Q: What does PBE give for Cd1 In1 O4 Sc1 (Imma, orthorhombic) (+1.5% uniaxial strain along [100])?
A: The computed band gap is 1.80 eV.

Q: What does PBE give for a 2D form of Ge2 S1 Se1 (+4.8% biaxial strain in its plane)?
A: The lowest optical phonon at the zone centre (negative if imaginary) is 77.72 cm⁻¹.

Task: estimate the PET-OMat-S (machine-learned potential) result for Zr4Co4Sb3As (P-43m).
Answer: volume 18.4 Å³ per atom

Task: estimate the HSE06+D3(BJ) result for zincblende GaN (F$\bar{4}$3m, cubic).
Answer: computed smallest direct gap 2.806 eV
As measured, GaN (F-43m) has a band gap of 3.28 eV (zincblende, 0 K).